r2SCAN on HSE06 geometries predicts that a N atom occupying an O lattice site in monoclinic IGZO (space group P2/m) (Ga and Zn ordered in rows, charge +1, spin 1, on the O site with 2 Ga and 2 Zn at a mean 1.99 Å, about Cs symmetry, nucleus: In with 6 O at 2.15 to 2.25 Å, 3.12 Å from the atom with the most spin) (remark: this charge is never the stable one) has an indium-115 quadrupole coupling constant eQV_zz/h of 185 MHz and a spin density integrated over the atom's Voronoi cell of -0.003 electrons.